crystal	symmetry	system	functional	distance between Cr and its nearest neighbor N in the +1 charge state [Å]	off-center distance of the Cr dopant, charge state +1 [Å]	distance between Cr and its nearest neighbor N in the 0 charge state [Å]	off-center distance of the Cr dopant, charge state 0 [Å]	distance between Cr and its nearest neighbor N in the -1 charge state [Å]	off-center distance of the Cr dopant, charge state -1 [Å]
Al7BN8	Cm	point defect Cr_{B}, chemically ordered alloy	DD-RSH-CAM	1.87	0.11	1.97	0.17	2.06	0.15